Computed values

Crystal & Case & Method & Remark & E$_{V}$-referenced ε(+6/+5) of bixbyite In$_{2}$O$_{3}$ [eV] \\
\hline
C on O's site near the interface of amorphous Al2O3 on bixbyite In2O3(001) & 0.4 Å into the amorphous Al2O3 from interface 1 & DFT-r2SCAN & one site in one model; a metastable level in HSE06; the defect moves or rebonds away from this site; includes a wider rearrangement of the stack; the same calculation in HSE06 missed its lab check & 1.23 \\